cubic BaO3Zr (No. 221), +2% uniaxial deformation along [001] / G0W0+BSE / index of refraction at 589 nm (excitons included): 2.240
tetragonal IrPt4 (No. 87) / rVV10 / volume per atom: 16 A^3/atom